At the PBEsol ΔSCF on r2SCAN+rVV10 geometries level, an O atom (bonded to C, and to Al of the surface) of intact adsorbed CO2 on non-crystalline Al2O3 carrying 7.2 fluorine atoms per nm² of surface (adsorbed at a surface density of 0.90 × 10¹⁴ per cm²) (remark: not checked against measurements; one small patch, and a learned potential made the glass; the surface is metastable, as it has a lower form) shows a core-level O 1s binding-energy shift (relative to O bonded to C in gaseous CO2) of 0.99 eV.
At the PBEsol ΔSCF on r2SCAN geometries level, the Al-Mg pair (Al_Ga–Mg_Ga) in beta-Ga2O3 (charge -1, on the Ga site with 6 O at 1.94 to 2.08 Å, atom: O with 1 Ga at 1.81 Å, 1 Al at 1.83 Å and 1 Mg at 2.03 Å, 1.8 Å from the defect) (remark: such values missed their lab check) shows a core-level O 1s binding-energy shift (relative to the same site in the perfect crystal) of -0.91 eV and a core-level O 1s binding-energy shift (relative to the mean over O's sites in the perfect crystal) of -1.13 eV.
At the r2SCAN ΔSCF level, an O atom (neighbours Ga at 1.88 Å (which has 4 O), In at 2.06 Å (5 O), In at 2.30 Å (6 O); 2.24 Å from the defect) at an O vacancy (charge +2; the missing O was bonded to 2 In and 1 Ga; nearest metals Ga at 2.0 Å, In at 2.2 Å, In at 2.5 Å, Ga at 3.3 Å and Zn at 3.6 Å) in amorphous In-Ga-Zn oxide (In:Ga:Zn = 2:1:2) (remark: not checked against measurements; a learned potential made the glass; includes a lasting rearrangement of the glass; without the cell's charged background, about 0.2 eV higher per unit of positive charge) shows a core-level O 1s binding-energy shift (relative to its element's mean in the defect-free film) of 0.25 eV.
According to LAK ΔSCF on r2SCAN geometries, an O atom (neighbours Ga at 1.79 Å (which has 4 O), Ga at 1.91 Å (5 O), In at 2.11 Å (5 O), In at 2.51 Å (6 O); 2.61 Å from the defect) at interstitial H (charge -1; as H on metal; nearest metals Ga at 1.6 Å, In at 2.5 Å, Ga at 2.7 Å, Ga at 2.8 Å and In at 3.5 Å) in a-InGaO (In:Ga = 1:2) (remark: not checked against measurements; a learned potential made the glass; usually not the lowest form at this charge; includes a lasting rearrangement of the glass; without the cell's charged background, about 0.2 eV higher per unit of positive charge) has a core-level O 1s binding-energy shift (relative to its element's mean in the defect-free film) of 0.24 eV.
According to HSE06 ΔSCF, an O atom (bonded to 2 Si at 1.66 to 1.67 Å with an angle of 142°; 1.7 Å from the defect's centre; 0.1 Å into the amorphous HfO2 from the interface) at a Si dangling bond (backed by two Si and one O) (charge 0; spin moment 1 μB; 0.5 Å into the Si from the interface) in a stack of HfO2 on Si(001) (remark: atoms' shifts narrowly missed their lab check; one small model of the interface; the mean of any spin-split line) has a core-level O 1s binding-energy shift (relative to the same atom without the defect) of -0.07 eV.
According to r2SCAN ΔSCF on HSE06 geometries, an O atom (bonded to 2 Si at 1.61 to 1.63 Å with an angle of 143°; 4.8 Å from the defect's centre; 1.1 Å into the amorphous SiO2 from the Si0.75Ge0.25/SiO2 interface at the channel's upper face) at a Si vacancy with added 3 H (charge 0; spin moment 1 μB; 2.9 Å into the Si0.75Ge0.25 from the Si0.75Ge0.25/SiO2 interface at the channel's upper face) in a stack of HfO2/SiO2 on (001) Si0.75Ge0.25 coherently strained to silicon (remark: atoms' shifts narrowly missed their lab check; one small model of the interface; the alloy is an ordered stand-in; the mean of any spin-split line) has a core-level O 1s binding-energy shift (relative to the same atom without the defect) of 0.02 eV.
According to r2SCAN ΔSCF on HSE06 geometries, an O atom (bonded to 1 B at 1.36 Å and 1 Si at 1.62 Å with an angle of 130°; bonded to the added B; 5.2 Å into the amorphous SiO2 from the interface) at a Si dangling bond (backed by three O) with B in place of the Si (charge 0; 4.1 Å into the amorphous SiO2 from the interface) in a stack of SiO2 layer on the (110) surface of silicon (remark: atoms' shifts narrowly missed their lab check; one small model of the interface) has a core-level O 1s binding-energy shift (relative to the mean line inside the amorphous SiO2 without the defect) of 0.12 eV.
According to LAK ΔSCF on r2SCAN geometries, an O atom (neighbours Ga at 1.83 Å (which has 4 O), Ga at 1.87 Å (4 O), Ga at 1.89 Å (5 O)) in a-GaZnO (Ga:Zn = 5:1) (defect-free, melt-quenched sample 8) (remark: not checked against measurements; a learned potential made the glass) has a core-level O 1s binding-energy shift (relative to its element's mean in the defect-free film) of 0.55 eV.
At the HSE06 ΔSCF on r2SCAN geometries level, an O atom (neighbours Zn at 1.86 Å (which has 3 O), In at 2.07 Å (4 O), In at 2.11 Å (5 O); 2.5 Å from the defect) at an O vacancy holding one H (charge +1; as H on metal; the missing O was bonded to 3 In and 1 Ga; nearest metals Ga at 1.7 Å, In at 2.4 Å, In at 2.4 Å, In at 2.8 Å and Zn at 3.5 Å) in amorphous oxide with a metal composition of In:Ga:Zn = 5:1:6 (remark: not checked against measurements; a learned potential made the glass; without the cell's charged background, about 0.2 eV higher per unit of positive charge) shows a core-level O 1s binding-energy shift (relative to its element's mean in the defect-free film) of 0.11 eV.
At the HSE06 ΔSCF on r2SCAN geometries level, Al on Mg's site next to Na on Mg's site in MgO (space group Fm-3m) (charge 0, atom: O with 1 Al at 1.94 Å, 4 Mg at 2.02 to 2.27 Å and 1 Na at 2.22 Å, 1.9 Å from the defect) (remark: such values missed their lab check) shows a core-level O 1s binding-energy shift (relative to the perfect crystal) of 0.02 eV.
At the r2SCAN ΔSCF on HSE06 geometries level, an O atom (bonded to 2 Si at 1.60 to 1.68 Å with an angle of 137°; 1.6 Å from the defect's centre; 0.2 Å into the Si from the interface) at a Si dangling bond (backed by two Si and one O) (charge +1; 1.1 Å into the Si from the interface) in a stack of HfSiO4 layer on the (001) surface of silicon (remark: atoms' shifts narrowly missed their lab check; one small model of the interface; includes this model's interface dipole) shows a core-level O 1s binding-energy shift (relative to the mean line inside the amorphous HfSiO4 without the defect) of 0.32 eV.
At the HSE06 ΔSCF level, an O atom (bonded to 3 Al at 1.75 to 1.93 Å; 1.2 Å from the defect's centre; 3.1 Å into the amorphous Al2O3 from the interface) at an O vacancy (charge +2; 3.1 Å into the amorphous Al2O3 from the interface) in a stack of all-amorphous HfO2-on-Al2O3 stack (remark: atoms' shifts narrowly missed their lab check; one small model of the interface; atoms move off their sites; the defect has rebonded away from its first site) shows a core-level O 1s binding-energy shift (relative to the mean line inside the amorphous Al2O3 without the defect) of 1.15 eV.
At the HSE06 ΔSCF level, an O atom (bonded to 2 Al at 1.73 Å and 1 Zn at 1.94 Å; bonded to the added Zn; 3.7 Å into the amorphous Al2O3 from the interface) at Zn on Al's site (charge -1; 5.2 Å into the amorphous Al2O3 from the interface) in a stack of amorphous Al2O3 on amorphous InGaZn4O7 (remark: atoms' shifts narrowly missed their lab check; one small model of the interface) shows a core-level O 1s binding-energy shift (relative to the same atom without the defect) of -1.30 eV.
According to HSE06 ΔSCF, an O atom (bonded to 2 Si at 1.63 to 1.70 Å with an angle of 132°; 1.6 Å from the defect's centre; 0.7 Å into the amorphous Si3N4 from the interface) at a regular Si atom (as a self-trapping site) (charge -2; 1.0 Å into the amorphous Si3N4 from the interface) in a stack of SiO2 film on Si3N4 (remark: atoms' shifts narrowly missed their lab check; one small model of the interface; a lower structure may be missing) has a core-level O 1s binding-energy shift (relative to the same atom without the defect) of -1.89 eV.
According to r2SCAN ΔSCF on HSE06 geometries, an O atom (bonded to 1 Al at 1.99 Å and 3 Ga at 2.02 to 2.06 Å; 2.6 Å from the defect's centre; 1.2 Å into the β-Ga2O3 from the interface) at an O vacancy (charge 0; 3.1 Å into the β-Ga2O3 from the interface) in a stack of amorphous Al2O3 on β-Ga2O3(-201) (remark: atoms' shifts narrowly missed their lab check; one small model of the interface; the glass has partly ordered) has a core-level O 1s binding-energy shift (relative to the mean line inside the β-Ga2O3 without the defect) of -0.04 eV.
At the r2SCAN ΔSCF level, an O atom (bonded to 3 Hf at 2.01 to 2.12 Å; 2.6 Å from the defect's centre; 3.5 Å into the monoclinic HfO2(001) from the electrode's outer plane) at interstitial O (1.9 Å into the monoclinic HfO2(001) from the electrode's outer plane) in a stack of Ti3AlC(001)/monoclinic HfO2(001)/Ti3AlC(001) (remark: atoms' shifts narrowly missed their lab check; one small model of the interface; the stack's own moments are left out) shows a core-level O 1s binding-energy shift (relative to the same atom without the defect) of -0.05 eV.
At the r2SCAN ΔSCF level, an O atom (neighbours Ga at 1.84 Å (which has 5 O), In at 2.09 Å (4 O), In at 2.17 Å (5 O); 2.44 Å from the defect) at an O vacancy holding two H (charge 0; as two H on metals; the missing O was bonded to 2 In and 1 Ga; nearest metals Ga at 1.9 Å, In at 2.0 Å, In at 2.1 Å, In at 3.4 Å and In at 3.8 Å) in amorphous In-Ga oxide (In:Ga = 2:1) (remark: not checked against measurements; a learned potential made the glass; the structure isn't a minimum in HSE06; includes a lasting rearrangement of the glass) shows a core-level O 1s binding-energy shift (relative to its element's mean in the defect-free film) of -0.19 eV.
According to r2SCAN ΔSCF on r2SCAN+rVV10 geometries, an O atom (in C5H12CuNO; bonded to C and Cu; accepting an H bond from O) of the adsorbed product of the step O-H* + Cu(dmap)2 → O-Cu(dmap)* + Hdmap (dmap = 1-dimethylamino-2-propoxo) on hydroxylated α-cristobalite SiO2(101) (single silanols, 4.9 OH/nm²) (adsorbed at a surface density of 0.61 × 10¹⁴ per cm²) (remark: not checked against measurements; the product may have lower forms) has a core-level O 1s binding-energy shift (relative to O bonded to 2 H in gaseous H2O) of -2.85 eV, an initial-state part of the O 1s shift (relative to O bonded to 2 H in gaseous H2O) of 0.43 eV and a final-state (screening) part of the O 1s shift (relative to O bonded to 2 H in gaseous H2O) of -3.28 eV.
At the r2SCAN ΔSCF level, an O atom (neighbours Ga at 1.82 Å (which has 4 O), In at 2.11 Å (5 O), In at 2.12 Å (6 O); 2.75 Å from the defect) at an O vacancy (charge +2; the missing O was bonded to 1 In and 2 Ga; nearest metals In at 2.2 Å, Ga at 2.4 Å, Ga at 3.2 Å, In at 3.7 Å and Ga at 3.8 Å) in amorphous oxide with a metal composition of In:Ga:Zn = 3:2:1 (remark: not checked against measurements; a learned potential made the glass; without the cell's charged background, about 0.2 eV higher per unit of positive charge) shows a core-level O 1s binding-energy shift (relative to its element's mean in the defect-free film) of 0.00 eV.
According to HSE06 ΔSCF, an O atom (bonded to 1 H at 0.97 Å, 1 Zn at 1.94 Å and 1 In at 2.15 Å; bonded to the added H; 1.8 Å into the amorphous InGaZnO4 from the interface) at Cu on Ga's site with added H (charge -1; 3.7 Å into the amorphous InGaZnO4 from the interface) in a stack of model 2 of an amorphous SiO2 film on amorphous InGaZnO4 (remark: atoms' shifts narrowly missed their lab check; one small model of the interface; includes a wider rearrangement of the stack; a lower structure may be missing) has a core-level O 1s binding-energy shift (relative to the same atom without the defect) of 1.39 eV.
According to LAK ΔSCF on r2SCAN geometries, an O atom (neighbours In at 2.10 Å (which has 5 O), In at 2.12 Å (5 O), In at 2.18 Å (6 O), In at 2.54 Å (6 O)) in a-InZnO (In:Zn = 5:1) (defect-free, melt-quenched sample 4) (remark: not checked against measurements; a learned potential made the glass) has a core-level O 1s binding-energy shift (relative to its element's mean in the defect-free film) of -0.25 eV.
According to PBEsol ΔSCF on r2SCAN geometries, F on O's site next to Y on Zr's site in monoclinic ZrO2 (space group P21/c) (charge 0, on the O site with 3 Zr at 2.05 to 2.16 Å, atom: O with 2 Zr at 2.00 to 2.11 Å and 1 Y at 2.16 Å, 2.2 Å from the defect) (remark: such values missed their lab check) has a core-level O 1s binding-energy shift (relative to the same site in the perfect crystal) of -0.18 eV and a core-level O 1s binding-energy shift (relative to the mean over O's sites in the perfect crystal) of -0.41 eV.
According to r2SCAN ΔSCF, an O atom (neighbours Ga at 1.98 Å (which has 5 O), In at 2.19 Å (4 O), In at 2.26 Å (6 O), In at 2.30 Å (5 O); 2.63 Å from the defect) at an O vacancy holding one H (charge +1; as H on metal; the missing O was bonded to 3 In and 1 Ga; nearest metals In at 2.1 Å, In at 2.1 Å, Ga at 2.4 Å, In at 2.6 Å and In at 3.6 Å) in a-InGaO (In:Ga = 3:1) (remark: not checked against measurements; a learned potential made the glass; without the cell's charged background, about 0.2 eV higher per unit of positive charge) has a core-level O 1s binding-energy shift (relative to its element's mean in the defect-free film) of 0.34 eV.
According to HSE06 ΔSCF on r2SCAN geometries, the O atom (of those within 4 Å) whose 1s level changes most at an O vacancy (charge 0) in amorphous oxide with a metal composition of In:Ga:Zn = 5:1:3 (remark: not checked against measurements; a learned potential made the glass; some sites may ionize in a larger cell; some sites aren't minima in HSE06) has a core-level O 1s binding-energy shift (relative to its element's mean in the defect-free film, mean over 21 sites) of -0.17 eV, a core-level O 1s binding-energy shift (relative to its element's mean in the defect-free film, lowest of 21 sites) of -1.10 eV, a core-level O 1s binding-energy shift (relative to its element's mean in the defect-free film, highest of 21 sites) of 0.59 eV, a scatter (1σ) of the core-level O 1s binding-energy shift (over 21 sites) of 0.38 eV, a core-level O 1s binding-energy shift (relative to its element's mean in the defect-free film, mean over the 6 sites where it's bonded to 2 In and 1 Ga) of -0.13 eV and a core-level O 1s binding-energy shift (relative to its element's mean in the defect-free film, mean over the 5 sites where it's bonded to 3 In and 1 Zn) of -0.35 eV.
At the LAK ΔSCF on r2SCAN geometries level, a hydroxyl's O at interstitial H (charge -1; with two electrons trapped on metals) in amorphous oxide with a metal composition of In:Ga:Zn = 1:2:1 (remark: a learned potential made the glass; without the cell's charged background, about 0.2 eV higher per unit of positive charge; some sites may ionize in a larger cell; most sites include a lasting rearrangement of the glass; most sites are probably less stable than at charge +1) shows a core-level O 1s binding-energy shift (relative to its element's mean in the defect-free film, mean over 33 sites) of 1.14 eV, a core-level O 1s binding-energy shift (relative to its element's mean in the defect-free film, lowest of 33 sites) of 0.05 eV, a core-level O 1s binding-energy shift (relative to its element's mean in the defect-free film, highest of 33 sites) of 2.26 eV, a core-level O 1s binding-energy shift (relative to its element's mean in the defect-free film, mean over the 4 sites where it's bonded to 2 Ga) of 1.73 eV, a core-level O 1s binding-energy shift (relative to its element's mean in the defect-free film, mean over the 5 sites where it's bonded to 1 Ga and 1 Zn) of 1.08 eV and a core-level O 1s binding-energy shift (relative to its element's mean in the defect-free film, mean over the 5 sites where it's bonded to 2 In and 1 Ga) of 1.31 eV.
According to HSE06 ΔSCF on r2SCAN+rVV10 geometries, an O atom (bonded to H and C, and to Hf of the surface; donating an H bond to O) of intact adsorbed EtOH on OH-terminated m-HfO2(001) (7.6 bridging OH nm⁻²) (adsorbed at a surface density of 0.95 × 10¹⁴ per cm²) (remark: not checked against measurements) has a core-level O 1s binding-energy shift (relative to O bonded to H and C in gaseous EtOH) of -0.21 eV.
According to r2SCAN ΔSCF, an O atom (bonded to 2 Hf at 2.06 to 2.33 Å and 3 Ti at 2.22 to 2.36 Å; 1.4 Å outside the electrode's outer plane) in a stack of sandwich of non-crystalline HfO2 between TiN(111) slabs (oxygen content raised by 5.2 atoms per nm²) (remark: atoms' shifts narrowly missed their lab check; one small model of the interface; the stack has a lower, rebuilt form; the shift's zero is unsure by a few tenths of an eV) has a core-level O 1s binding-energy shift (relative to the mean line 3 to 5.5 Å from the metal in the amorphous HfO2) of 0.14 eV.
At the r2SCAN ΔSCF level, an O atom (bonded to 1 Si at 1.75 Å and 3 Hf at 2.17 to 2.35 Å; bonded to the added Si; 4.1 Å into the monoclinic HfO2(010) from the electrode's outer plane) at Si on Hf's site (3.2 Å into the monoclinic HfO2(010) from the electrode's outer plane) in a stack of m-HfO2(010) clad between Pt(111) electrode layers (remark: atoms' shifts narrowly missed their lab check; one small model of the interface; atoms move off their sites) shows a core-level O 1s binding-energy shift (relative to the same atom without the defect) of 1.37 eV.
According to r2SCAN ΔSCF, an O atom (neighbours Ga at 1.80 Å (which has 4 O), Ga at 1.89 Å (4 O), Zn at 1.98 Å (4 O)) in amorphous Ga-Zn oxide (Ga:Zn = 1:2) (defect-free, quenched sample 3) (remark: not checked against measurements; a learned potential made the glass) has a core-level O 1s binding-energy shift (relative to its element's mean in the defect-free film) of 0.04 eV.
According to HSE06 ΔSCF on r2SCAN geometries, Sr on La's site next to interstitial H in hexagonal La2O3 (space group P-3m1) (charge 0, atom: O with 3 La at 2.34 to 2.42 Å and 1 Sr at 2.44 Å, 2.4 Å from the defect) (remark: such values missed their lab check) has a core-level O 1s binding-energy shift (relative to the same site in the perfect crystal) of -0.16 eV and a core-level O 1s binding-energy shift (relative to the mean over O's sites in the perfect crystal) of -0.03 eV.
According to r2SCAN ΔSCF on r2SCAN+rVV10 geometries, an O atom (bonded to C, and to 3 Co of the surface) of intact adsorbed acetone on bare Co(0001) surface (adsorbed at a surface density of 1.19 × 10¹⁴ per cm²) (remark: not checked against measurements) has a core-level O 1s binding-energy shift (relative to O bonded to C in gaseous acetone, after adding the adsorbate-free surface's work function) of -1.38 eV, an initial-state part of the O 1s shift (relative to O bonded to C in gaseous acetone, after adding the adsorbate-free surface's work function) of 2.72 eV and a final-state (screening) part of the O 1s shift (relative to O bonded to C in gaseous acetone, after adding the adsorbate-free surface's work function) of -4.10 eV.
At the r2SCAN ΔSCF level, an O atom (neighbours In at 2.07 Å (which has 5 O), In at 2.10 Å (5 O), In at 2.13 Å (5 O); 2.63 Å from the defect) at an O vacancy (charge 0; the missing O was bonded to 3 In and 1 Zn; nearest metals In at 1.6 Å, In at 2.1 Å, In at 2.4 Å, Zn at 2.7 Å and In at 3.7 Å) in a-InZnO (In:Zn = 2:1) (remark: not checked against measurements; a learned potential made the glass; it may ionize in a larger cell) shows a core-level O 1s binding-energy shift (relative to its element's mean in the defect-free film) of -0.18 eV.